DFT results

Task: estimate the r2SCAN molecular dynamics result for the recoil ejection of AlH from the surface of clean Al(111) + 3.6 H/nm² (kick along the outward normal to the group AlH as a whole, which has 6 Al-Al bonds to the surface and whose Al lies 1.61 Å below the highest atom, 0.83 nm² cell at 0 K, one trajectory after a recoil of 3.645 eV).
Answer: magnetisation integrated within the AlH group's atomic spheres at t = 114.55 fs 0.00 μB